Relaxed structures from a DFT study of As on Ga's site next to B on Ga's site in GaAs (F-43m)

They can include metastable forms, forms that only their symmetry keeps from distorting, and reference structures, such as a clean host or a free molecule. Many lattices were held, and may come from another functional. Learned potentials proposed many of the starting structures, and made any amorphous part.

A supercell with the defect (109 As, 1 B and 106 Ga atoms), relaxed in r2SCAN:
216
Lattice="0 0 -17.0037 17.0042 0 0 0 -17.0043 0" pbc="T T T"
Ga 14.167 -14.18 -16.951
Ga 11.342 -11.343 -17.002
Ga 11.332 -5.68 -16.998
Ga 14.157 -2.832 -16.97
Ga 11.33 -0.001 -16.998
As 1.413 -4.153 -15.654
As 7.049 -15.598 -15.631
As 12.727 -15.588 -15.559
As 1.411 -15.548 -15.572
As 4.23 -12.818 -15.642
As 9.908 -12.751 -15.588
As 15.585 -12.741 -15.578
As 1.419 -9.92 -15.589
As 7.07 -9.927 -15.593
As 12.754 -9.915 -15.587
As 4.242 -7.072 -15.591
As 9.911 -7.094 -15.586
As 15.596 -7.072 -15.593
As 7.084 -4.252 -15.588
As 12.74 -4.264 -15.58
As 4.25 -1.413 -15.602
As 9.916 -1.419 -15.585
As 15.408 -1.424 -15.427
Ga 5.661 -14.181 -14.187
Ga 11.315 -14.159 -14.157
Ga 2.83 -11.374 -14.204
Ga 8.492 -11.334 -14.17
Ga 14.163 -11.326 -14.159
Ga 0.003 -8.495 -14.172
Ga 5.655 -8.503 -14.175
Ga 11.332 -8.504 -14.167
Ga 8.496 -5.674 -14.168
Ga 14.169 -5.672 -14.164
Ga 2.818 -5.611 -14.214
Ga 5.665 -2.832 -14.176
Ga 11.325 -2.84 -14.161
Ga 16.966 -2.821 -14.166
Ga 2.826 -0.018 -14.177
Ga 8.48 0.001 -14.189
Ga 14.058 -16.989 -14.052
Ga 16.964 -14.162 -14.147
As 4.243 -15.592 -12.763
As 9.903 -15.59 -12.752
As 1.414 -12.761 -12.754
As 7.075 -12.759 -12.76
As 4.24 -9.937 -12.774
As 9.916 -9.922 -12.751
As 15.591 -9.915 -12.75
As 1.423 -7.062 -12.775
As 7.077 -7.091 -12.755
As 4.247 -4.245 -12.759
As 1.405 -1.418 -12.754
As 7.082 -1.417 -12.756
As 15.565 -15.586 -12.724
As 12.75 -12.751 -12.746
As 12.752 -7.09 -12.749
As 9.911 -4.258 -12.748
As 15.585 -4.261 -12.741
As 12.679 -1.432 -12.676
Ga 2.833 -8.5 -11.35
Ga 2.834 -14.176 -11.337
Ga 8.496 -14.17 -11.336
Ga 14.163 -14.158 -11.31
Ga 0.003 -11.338 -11.331
Ga 5.663 -11.335 -11.343
Ga 11.334 -11.335 -11.328
Ga 8.499 -8.503 -11.335
Ga 14.171 -8.505 -11.328
Ga -0.001 -5.677 -11.329
Ga 5.662 -5.67 -11.339
Ga 11.335 -5.672 -11.331
Ga 2.831 -2.832 -11.338
Ga 8.495 -2.837 -11.333
Ga 14.165 -2.841 -11.322
Ga 0 0 -11.327
Ga 5.664 -0.002 -11.339
Ga 11.288 0.001 -11.281
As 1.419 -15.588 -9.916
As 7.084 -15.589 -9.919
As 12.757 -15.59 -9.899
As 4.251 -12.755 -9.923
As 9.92 -12.757 -9.915
As 15.592 -12.75 -9.904
As 1.423 -9.926 -9.916
As 7.084 -9.922 -9.92
As 12.756 -9.923 -9.91
As 4.247 -7.082 -9.917
As 9.919 -7.089 -9.916
As 15.59 -7.095 -9.909
As 1.419 -4.252 -9.919
As 7.081 -4.255 -9.918
As 12.752 -4.259 -9.908
As 4.251 -1.419 -9.92
As 9.886 -1.424 -9.884
As 15.588 -1.419 -9.914
Ga 0.008 -14.174 -8.488
Ga 5.673 -14.167 -8.509
Ga 11.342 -14.17 -8.489
Ga 2.837 -11.355 -8.487
Ga 8.506 -11.336 -8.5
Ga 14.176 -11.335 -8.484
Ga 0.006 -8.516 -8.494
Ga 5.668 -8.502 -8.504
Ga 11.339 -8.503 -8.495
Ga 2.839 -5.653 -8.486
Ga 8.504 -5.67 -8.499
Ga 14.173 -5.675 -8.492
Ga 0.003 -2.839 -8.501
Ga 5.669 -2.834 -8.5
Ga 11.336 -2.837 -8.493
Ga 2.841 0.001 -8.501
Ga 8.484 0.001 -8.476
Ga 14.194 0 -8.475
As 4.266 -15.587 -7.095
As 9.927 -15.589 -7.076
As 1.434 -12.79 -7.05
As 7.091 -12.755 -7.086
As 12.766 -12.761 -7.069
As 4.254 -9.922 -7.086
As 9.925 -9.922 -7.079
As 15.6 -9.931 -7.061
As 1.422 -7.089 -7.088
As 7.085 -7.085 -7.082
As 12.759 -7.093 -7.073
As 9.922 -4.255 -7.077
As 15.591 -4.254 -7.082
As 4.253 -4.221 -7.057
As 1.424 -1.421 -7.089
As 7.073 -1.42 -7.071
As 12.759 -1.417 -7.08
As 15.636 -15.6 -7.044
Ga 5.665 -17 -5.657
Ga 8.515 -14.167 -5.667
Ga 14.196 -14.184 -5.652
Ga 5.677 -11.336 -5.672
Ga 11.35 -11.338 -5.656
Ga 2.839 -8.505 -5.668
Ga 8.509 -8.502 -5.664
Ga 0.01 -5.675 -5.672
Ga 5.671 -5.662 -5.666
Ga 11.343 -5.672 -5.658
Ga 8.502 -2.835 -5.666
Ga 14.178 -2.835 -5.665
Ga 11.349 -0.003 -5.654
Ga 2.864 -14.222 -5.629
Ga 0.014 -11.365 -5.648
Ga 14.181 -8.506 -5.649
Ga 2.843 -2.782 -5.627
Ga 0.076 -0.011 -5.614
As 7.099 -15.586 -4.261
As 4.259 -12.751 -4.256
As 4.256 -7.088 -4.252
As 1.435 -4.261 -4.269
As 15.605 -1.417 -4.252
As 12.778 -15.598 -4.228
As 9.93 -12.756 -4.245
As 15.653 -12.829 -4.216
As 1.42 -9.92 -4.249
As 7.091 -9.923 -4.25
As 12.78 -9.941 -4.232
As 9.921 -7.083 -4.243
As 15.594 -7.073 -4.24
As 7.061 -4.223 -4.247
As 12.761 -4.247 -4.245
As 9.922 -1.419 -4.249
As 4.17 -1.264 -4.169
As 1.63 -15.76 -4.121
Ga 5.633 -14.221 -2.858
Ga 0.118 -2.757 -2.872
B 2.953 -0.019 -2.943
Ga 0.12 -14.268 -2.816
Ga 11.346 -14.18 -2.827
Ga 8.494 -11.356 -2.832
Ga 14.211 -11.38 -2.822
Ga 2.845 -11.334 -2.84
Ga 0.007 -8.499 -2.831
Ga 5.673 -8.506 -2.835
Ga 11.356 -8.502 -2.826
Ga 2.843 -5.669 -2.837
Ga 8.49 -5.655 -2.833
Ga 14.218 -5.613 -2.815
Ga 5.629 -2.783 -2.841
Ga 11.338 -2.835 -2.83
Ga 8.505 0 -2.836
Ga 14.191 -0.032 -2.813
As 1.732 -1.245 -1.751
As 4.126 -15.759 -1.619
As 9.919 -15.588 -1.415
As 15.603 -15.587 -1.385
As 1.426 -12.751 -1.42
As 7.055 -12.789 -1.43
As 12.77 -12.775 -1.404
As 4.253 -9.92 -1.416
As 9.922 -9.929 -1.418
As 15.593 -9.921 -1.416
As 1.418 -7.076 -1.416
As 7.089 -7.089 -1.419
As 12.779 -7.062 -1.419
As 4.266 -4.256 -1.428
As 9.921 -4.254 -1.416
As 15.656 -4.155 -1.414
As 7.09 -1.421 -1.421
As 12.752 -1.422 -1.403
Ga 2.831 -14.253 -0.107
Ga 2.861 -2.747 -0.118
Ga 5.62 -0.01 -0.068
Ga 8.493 -14.173 -0.004
Ga 5.659 -11.359 -0.006
Ga 0.005 -11.335 0.001
Ga 2.834 -8.498 -0.005
Ga 8.5 -8.515 -0.001
Ga 14.177 -8.496 0.001
Ga 5.674 -5.672 -0.005
Ga 0.008 -5.636 -0.005
Ga 8.504 -2.839 0
As 0.051 -0.12 -0.003
